DFT results

compound, symmetry, system, functional, result
triclinic SnTi4O10, P-1, -, "py-sc-fermi, on r2SCAN's energies with HSE06's band edges", "Fermi level at 300 K, above the valence-band top 0.81 eV; log10 of the free holes per cm³ at 300 K 6.2"
cubic TaKO3, -, -, "the study of doping limits (r2SCAN, against HSE06's band edges)", n-type doping limit below the conduction-band bottom -1.26 eV; p-type doping limit above the valence-band top 0.91 eV
triclinic Al8In3MoSb12, P1, -, r2SCANh, density 4.78 g/cm³; energy above competing phases 108 meV/atom
monoclinic Mg3TeSe2, Cc, -, r²SCAN, formation energy -1.32 eV per atom
trigonal Sc6Se2S, P-31m, -, r2SCAN+rVV10, formation energy -1.25 eV per atom
orthorhombic AlGa2InO6, Pna21, -, HSE, calculated band gap 4.23 eV
monoclinic AuPd4B(20-1) surface, C2/m, -, r²SCAN, work function 4.72 eV
FeSi-type RuSi, -, "temperature: 300, doping: 20", scattering in proportion to the density of states in r2SCAN with spin-orbit coupling, "Seebeck coefficient with 10²⁰ electrons per cm³ at 300 K, with scattering in proportion to the density of states -357 μV/K; Seebeck coefficient with 10²⁰ holes per cm³ at 300 K, with scattering in proportion to the density of states 209 μV/K"
orthorhombic Al2NiGd, Cmcm, -, r²SCAN, shear modulus 54 GPa; Young's modulus 135 GPa
orthorhombic WTiTlO5F, Ima2, -, r2SCANh, volume 15.0 Å³ per atom
cubic Tl7Er(111) surface, Fm-3m, -, r2SCAN+rVV10, surface energy 0.56 J/m²
V2Ru3Si, Cmmm, (021) surface, r²SCAN, surface energy 2.49 J/m²
hexagonal Pb3Sc2Na3(10-11) surface, P63/mcm, -, r²SCAN, surface energy 0.62 J/m²
rhombohedral Y5AsTe4, R-3m, -, r2SCAN+rVV10, net magnetic moment 0.00 μB per atom
double perovskite NbLuCa2O6(001) surface, -, -, r²SCAN, surface energy 1.25 J/m²
RbLuO2, R-3m, "gap: HSE06, wavelength: 589, thickness: 500", "r2SCAN with independent particles and HSE06's gap, at 589 nm", "refractive index at 589 nm, if that lies below the direct gap 1.89; birefringence at 589 nm, if that lies below the direct gap 0.061"